First-principles data

[DFT-HSE06] beta-Si3N4, pair made of a vacant N site and a Si-on-N antisite defect, charge -3, spin 1/2, on the N site with 3 Si at a mean 1.74 Å and the N site with 3 Si at a mean 1.74 Å, about C1 symmetry, nucleus: Si with 4 N at 1.71 to 1.75 Å, 3.23 Å from the atom with the most spin (remark: the isotropic part lacks core polarization): Fermi-contact hyperfine coupling a for silicon-29 = -51.6 MHz, ²⁹Si dipolar hyperfine coupling T (A∥ = a_iso + 2T) = -2.75 MHz
[PBEsol on HSE06 geometries] 4H-SiC, pair made of a vacant C site and Mg incorporated on the Si sublattice, 4H polytype, charge -1, spin 1/2, on the hexagonal site of C and the quasi-cubic site of Si, about Cs symmetry, nucleus: Si with 4 C at 1.88 to 1.89 Å, 3.01 Å from the atom with the most spin (remark: the isotropic part lacks core polarization): Fermi-contact hyperfine coupling a for silicon-29 = -26.4 MHz, ²⁹Si dipolar hyperfine coupling T (A∥ = a_iso + 2T) = -2.31 MHz
[DD-PBE0 on HSE06 geometries] diamond cubic Si [Fd-3m], divacancy (V2), charge +1, spin 1/2, about C2h symmetry, nucleus: Si with 4 Si at 2.35 to 2.38 Å, 3.81 Å from the atom with the most spin, mean of 4 alike (remark: the ground state is unsure; not the lowest state that a search found; the isotropic part lacks core polarization): Fermi-contact hyperfine coupling a for silicon-29 = -13.6 MHz, ²⁹Si dipolar hyperfine coupling T (A∥ = a_iso + 2T) = -1.65 MHz
[DFT-HSE06] α-quartz SiO2 [P3221], C incorporated on the Si sublattice, charge -1, spin 1/2, about C1 symmetry, nucleus: Si with 4 O at 1.61 to 1.63 Å, 2.63 Å from the atom with the most spin (remark: this charge is never the stable one; the isotropic part lacks core polarization): Fermi-contact hyperfine coupling a for silicon-29 = -16.7 MHz, ²⁹Si dipolar hyperfine coupling T (A∥ = a_iso + 2T) = -2.01 MHz
[PBEsol on HSE06 geometries] Si2N2O [Cmc21], Cu on Si's site, charge -1, spin 1, about C1 symmetry, nucleus: Si with 1 O at 1.64 Å and 3 N at 1.69 to 1.74 Å, 3.08 Å from the atom with the most spin (remark: the isotropic part lacks core polarization): Fermi-contact hyperfine coupling a for silicon-29 = -3.71 MHz, ²⁹Si dipolar hyperfine coupling T (A∥ = a_iso + 2T) = -0.89 MHz